Computed values

Task: estimate the r2SCAN+rVV10 result for a vacuum-separated ZrO2 (111) slab containing 5 cation planes and constructed from the non-centrosymmetric orthorhombic structure (space group Pca2_1) (polar along c, each face carrying 4 H2O per 46 Å² cell, with 1 H⁺ fewer on the positive face and 1 more on the negative face) (remark: not checked against measurements; some molecules are loosely bound and turn easily; sensitive to the arrangement of H).
Answer: E_vac at the face with positive polarisation charge referenced to E_vac at the face with negative polarisation charge 0.83 eV and shift in bulk-based ionization potential from the bare-slab value (averaged over both surfaces) -1.60 eV

Task: estimate the r2SCAN on r2SCAN+rVV10 geometries result for a vacuum-separated HfO2 (101) slab containing 8 cation planes and constructed from the non-centrosymmetric orthorhombic structure (space group Pca2_1) (spontaneous polarization along c, positive termination takes up 1 NH2⁻ and negative termination 1 H⁺, both per 36 Å²) (remark: not checked against measurements; sensitive to the arrangement of H).
Answer: E_vac at the face with positive polarisation charge referenced to E_vac at the face with negative polarisation charge 0.36 eV

Task: estimate the r2SCAN+rVV10 result for a vacuum-separated Hf0.5Zr0.5O2 (001) slab containing 6 cation planes and constructed from the non-centrosymmetric orthorhombic structure (space group Pca2_1) (polar axis along c, alternating Hf/Zr layers, 3 F⁻ added to the positive face and 3 F substituted for O on the negative face per 1×2 cell (53 Å²)) (remark: not checked against measurements; it may have no barrier to the lower form; only metastable).
Answer: E_vac at the face with positive polarisation charge referenced to E_vac at the face with negative polarisation charge -0.15 eV